DFT results

With SCAN, we obtain for SrGeTeS6 (space group No. 163) (remark: doubtful: it includes the strain energy of another functional's geometry) an energy relative to the P312 order of 0.136 meV/atom.
Calculations on V6PN2 (space group No. 162) (P-31m ordering, 67% unlike pairs) with MS2 (remark: doubtful: it includes the strain energy of another functional's geometry) yield an energy relative to the P312 order of -19.94 meV/atom.
Calculations on Nb6CN2 (space group No. 162) (P-31m ordering, 33% unlike pairs) with LDA (remark: doubtful: it includes the strain energy of another functional's geometry) yield an energy relative to the P312 order of 6.008 meV/atom.